Simulation summary

When Al-terminated P-3m1 Pt2Al3(0001) with a flat, clean surface (cut with its top layer 0.97 Å above the next (Pt) layer, primitive surface cell) is calculated with PBEsol+SOC + Boltzmann transport (remark: the same calculation in r2SCAN missed its lab check on pure metals), the diffuse scattering fraction 1 - p (0 for specular scattering) is 0.046, the (ρ − ρ_bulk)·d per surface of a thick film is 0.95 μΩ cm nm, the drift-momentum loss fraction 1 − p on electron scattering, as calculated before relaxation (specular = 0) is 0.046 and the fully diffuse value of one surface's contribution to (ρ − ρ0)d in a thick film is 20.87 μΩ cm nm.